Within transition-state theory on ωB97M-V//r²SCAN+rVV10, the reaction N-H* + Ru(tmm)(CO)3 → N-Ru(CO)3(tmm·H)* (Ru(tmm)(CO)3 = tricarbonyl(trimethylenemethane)ruthenium) at a full inhibitor layer of 1,2,4-triazole (bound by triazole + NH2* → C2H2N3* + NH3; 3.4 per nm²), less one molecule per cell, on amorphous Si₃N₄, surface groups: 4.3 NH₂/nm² + 4.3 NH/nm² (at a gas pressure of 10 Pa, in a 1.16 nm² simulation cell) (remark: not checked against measurements; its edge-sharing tetrahedra may be unusually reactive; one patch of a glass that a learned potential made; the product can fall back, so it assumes a further step that takes 1 s; the slab has a lower form; with estimated vibrations) is found to have a log10 of the net rate per site in s⁻¹ at 150 °C, ignoring competing reactions of -15.1, a log10 of the net rate per site in s⁻¹ at 250 °C, ignoring competing reactions of -14.7 and a log10 of the net rate per site in s⁻¹ at 350 °C, ignoring competing reactions of -14.5.
Within transition-state theory on rev-vdW-DF2//r²SCAN+rVV10, the reaction NH2* + AcOH → OAc* + NH3 (AcOH = acetic acid) on AlN(0001) with three NH₂ and one NH₃ per four surface Al atoms (at a gas pressure of 10 Pa, in a 1.00 nm² simulation cell) (remark: this method missed its lab check on sticking probabilities; a lower path may exist; the polar slab has an unscreened field; with estimated vibrations) is found to have a log10 of the net rate per site in s⁻¹ at 150 °C, ignoring competing reactions of -28.6, a log10 of the net rate per site in s⁻¹ at 250 °C, ignoring competing reactions of -23.1, a log10 of the net rate per site in s⁻¹ at 350 °C, ignoring competing reactions of -19.4 and a log10 of the net rate per site in s⁻¹ at 450 °C, ignoring competing reactions of -16.7.
The reaction RuO3(OH)* + H2 → (RuO3(OH)·H2)* (with its H-H bond parted) on amorphous Al2O3 with 7.2 OH per nm², carrying the product of O-H* + RuO4 → O-RuO3(OH)* (at a gas pressure of 10 Pa, in a 1.11 nm² simulation cell) was studied in transition-state theory on optB88-vdW//r²SCAN+rVV10 (remark: not checked against measurements; one patch of a glass that a learned potential made; the slab has a lower form), where its log10 of the net rate per site in s⁻¹ at 150 °C, ignoring competing reactions equals 1.9, its log10 of the net rate per site in s⁻¹ at 250 °C, ignoring competing reactions equals 2.1, its log10 of the net rate per site in s⁻¹ at 350 °C, ignoring competing reactions equals 2.3 and its log10 of the net rate per site in s⁻¹ at 450 °C, ignoring competing reactions equals 2.4.
Within transition-state theory on optB88-vdW//r²SCAN+rVV10, the reaction iPrOH → C3H7O* + H* (by C-H scission; iPrOH = isopropanol) on clean Ru(0001) (at a gas pressure of 10 Pa, in a 1.01 nm² simulation cell) (remark: r2SCAN+rVV10 missed its lab check on sticking probabilities; assumes that the H is carried off) is found to have a log10 of the net rate per site in s⁻¹ at 150 °C, ignoring competing reactions of 3.1, a log10 of the net rate per site in s⁻¹ at 250 °C, ignoring competing reactions of 2.4, a log10 of the net rate per site in s⁻¹ at 350 °C, ignoring competing reactions of 2.0 and a log10 of the net rate per site in s⁻¹ at 450 °C, ignoring competing reactions of 1.7.
Within transition-state theory on r²SCAN+rVV10, the reaction Ru(EtCp)(dmpd) → Ru(EtCp)* + dmpd* (Ru(EtCp)(dmpd) = (2,4-dimethylpentadienyl)(ethylcyclopentadienyl)ruthenium) at a full inhibitor layer of butanethiol (bound by BuSH → C4H9S* + ½ H2; 5.6 per nm²) on bare TiN(100) (1.78 nm² cell, gas at 10 Pa) (remark: not checked against measurements; a surface atom is drawn up, over an unknown barrier; from a constrained structure, not a true saddle; its electronic state is in doubt; the final products' energy is unknown; the inhibitors move aside, over an unknown barrier; the reference layer relaxed to a lower form; the top may be a constrained point on the way into the layer; with estimated vibrations) is found to have a log10 of the net rate per site in s⁻¹ at 150 °C, ignoring competing reactions of -91.3, a log10 of the net rate per site in s⁻¹ at 250 °C, ignoring competing reactions of -74.1 and a log10 of the net rate per site in s⁻¹ at 350 °C, ignoring competing reactions of -62.3.
Within transition-state theory on r²SCAN+rVV10, the reaction O-H* + MoOCl4 → O-MoCl4(OH)* on methyl-functionalized amorphous SiO₂ (model of SiOCH) with 2.8 Si-CH₃/nm² and 1.4 OH/nm² (at a gas pressure of 10 Pa, in a 1.45 nm² simulation cell) (remark: this method missed its lab check on sticking probabilities; one patch of a glass that a learned potential made; the product can fall back, so it assumes a further step that takes 1 s; the slab may have a lower form; with estimated vibrations) is found to have a log10 of the net rate per site in s⁻¹ at 150 °C, ignoring competing reactions of -13.5, a log10 of the net rate per site in s⁻¹ at 250 °C, ignoring competing reactions of -13.6, a log10 of the net rate per site in s⁻¹ at 350 °C, ignoring competing reactions of -13.7 and a log10 of the net rate per site in s⁻¹ at 450 °C, ignoring competing reactions of -13.7.
Within transition-state theory on HSE06-D3(BJ)//r²SCAN+rVV10, the reaction Hf(OtBu)4 → Hf(OtBu)3* + OtBu* (Hf(OtBu)4 = tetrakis(tert-butoxo)hafnium) on amorphous HfO2 with 6.7 OH per nm² (2.39 nm² cell, gas at 10 Pa) (remark: r2SCAN+rVV10 missed its lab check on sticking probabilities; a higher saddle may lie on the way; an approximate top, which may be no true saddle; one patch of a glass that a learned potential made; the product can fall back, so it assumes a further step that takes 1 s; with estimated vibrations) is found to have a log10 of the net rate per site in s⁻¹ at 150 °C, ignoring competing reactions of -3.7, a log10 of the net rate per site in s⁻¹ at 250 °C, ignoring competing reactions of -3.0, a log10 of the net rate per site in s⁻¹ at 350 °C, ignoring competing reactions of -4.4 and a log10 of the net rate per site in s⁻¹ at 450 °C, ignoring competing reactions of -6.8.
The reaction [C4H10O3P]H* + Ru(EtCp)2 → [C4H10O3P]Ru(EtCp)* + EtCpH (Ru(EtCp)2 = bis(ethylcyclopentadienyl)ruthenium) at a full inhibitor layer of butylphosphonic acid (bound by BuPO3H2 → PC4H10O3* + ½ H2; 5.4 per nm²) on clean W(110) (at a gas pressure of 10 Pa, in a 1.48 nm² simulation cell) was studied in transition-state theory on rev-vdW-DF2//r²SCAN+rVV10 (remark: not checked against measurements; from a constrained structure, not a true saddle; the final products' energy is unknown; with estimated vibrations), where its log10 of the net rate per site in s⁻¹ at 150 °C, ignoring competing reactions equals -79.8, its log10 of the net rate per site in s⁻¹ at 250 °C, ignoring competing reactions equals -64.9 and its log10 of the net rate per site in s⁻¹ at 350 °C, ignoring competing reactions equals -54.8.
Within transition-state theory on optB88-vdW//r²SCAN+rVV10, the reaction [C4H9S]* + CoCp2 → C5H5* + [C4H9S]Co(C5H5) (CoCp2 = bis(cyclopentadienyl)cobalt) at a full inhibitor layer of butanethiol (bound by BuSH → C4H9S* + ½ H2; 6.1 per nm²) on clean Cu(111) (at a gas pressure of 10 Pa, in a 1.48 nm² simulation cell) (remark: not checked against measurements; an inhibitor lifts off the surface, over an unknown barrier; from a constrained structure, not a true saddle; the final products' energy is unknown; with estimated vibrations) is found to have a log10 of the net rate per site in s⁻¹ at 150 °C, ignoring competing reactions of -41.5, a log10 of the net rate per site in s⁻¹ at 250 °C, ignoring competing reactions of -33.8 and a log10 of the net rate per site in s⁻¹ at 350 °C, ignoring competing reactions of -28.6.
Within transition-state theory on optB88-vdW//r²SCAN+rVV10, the reaction Si-H* + SiH3Cl → Si-SiH2Cl* + H2 on H-passivated Si(100)-2×1 with each dimer atom bonded to one H (at a gas pressure of 10 Pa, in a 1.18 nm² simulation cell) (remark: r2SCAN+rVV10 missed its lab check on sticking probabilities; with estimated vibrations) is found to have a log10 of the net rate per site in s⁻¹ at 150 °C, ignoring competing reactions of -19.6, a log10 of the net rate per site in s⁻¹ at 250 °C, ignoring competing reactions of -15.5, a log10 of the net rate per site in s⁻¹ at 350 °C, ignoring competing reactions of -12.7 and a log10 of the net rate per site in s⁻¹ at 450 °C, ignoring competing reactions of -10.7.
The reaction SiMe(NMe2)3 → C7H20N3Si* + H* (by C-H scission; SiMe(NMe2)3 = tris(dimethylamino)(methyl)silane) on clean Mo(110) (at a gas pressure of 10 Pa, in a 1.12 nm² simulation cell) was studied in transition-state theory on optB88-vdW//r²SCAN+rVV10 (remark: r2SCAN+rVV10 missed its lab check on sticking probabilities; assumes that the H is carried off; with estimated vibrations), where its log10 of the net rate per site in s⁻¹ at 150 °C, ignoring competing reactions equals 4.3, its log10 of the net rate per site in s⁻¹ at 250 °C, ignoring competing reactions equals 4.2, its log10 of the net rate per site in s⁻¹ at 350 °C, ignoring competing reactions equals 3.8 and its log10 of the net rate per site in s⁻¹ at 450 °C, ignoring competing reactions equals 2.8.
The reaction O-H* + Hf(MeCp)2Me(OMe) → O-Hf(MeCp)2(OMe)* + CH4 (Hf(MeCp)2Me(OMe) = methoxo(methyl)bis(methylcyclopentadienyl)hafnium) on amorphous WO3 with 4.1 OH per nm² (a model of tungsten's native oxide) (1.46 nm² cell, gas at 10 Pa) was studied in transition-state theory on optB88-vdW//r²SCAN+rVV10 (remark: r2SCAN+rVV10 missed its lab check on sticking probabilities; an approximate top, which may be no true saddle; one patch of a glass that a learned potential made), where its log10 of the net rate per site in s⁻¹ at 150 °C, ignoring competing reactions equals 4.1, its log10 of the net rate per site in s⁻¹ at 250 °C, ignoring competing reactions equals 4.1, its log10 of the net rate per site in s⁻¹ at 350 °C, ignoring competing reactions equals 4.0 and its log10 of the net rate per site in s⁻¹ at 450 °C, ignoring competing reactions equals 3.9.
Within transition-state theory on rev-vdW-DF2//r²SCAN+rVV10, the reaction O-[C3H9Si]* + Ru(EtCp)2 → O-Ru(EtCp)* + [C3H9Si]EtCp (Ru(EtCp)2 = bis(ethylcyclopentadienyl)ruthenium) at a full inhibitor layer of (dimethylamino)trimethylsilane (bound by SiMe3(NMe2) + H* → SiC3H9* + C2H7N; 2.5 per nm²), less one molecule per cell, on native-oxide model for ruthenium consisting of a disordered RuO₂ layer on Ru(0001) with 3.8 OH per square nanometre (at a gas pressure of 10 Pa, in a 1.57 nm² simulation cell) (remark: not checked against measurements; a structure isn't fully relaxed; from a constrained structure, not a true saddle; its electronic state is in doubt; one patch of a glass that a learned potential made; other bonds change too; the final products' energy is unknown; with estimated vibrations) is found to have a log10 of the net rate per site in s⁻¹ at 150 °C, ignoring competing reactions of -36.5, a log10 of the net rate per site in s⁻¹ at 250 °C, ignoring competing reactions of -29.9 and a log10 of the net rate per site in s⁻¹ at 350 °C, ignoring competing reactions of -25.4.